crystal; case; method; remark; adsorption energy before reaction (negative if bound) [eV]; energy of reaction, from isolated reactants to product [eV]
otherwise H-covered 4H-SiC(0001) with bilayer steps; "reaction SiH3CH3(g) → SiH2CH3* + H* (dissociative adsorption; SiH2CH3 goes to the C atom and H to the Si atom) at an atom of a step's edge and a top atom bonded to it (bare C and bare Si), 2.62 nm² cell"; r2SCAN+rVV10; not checked against measurements; -0.67; -2.64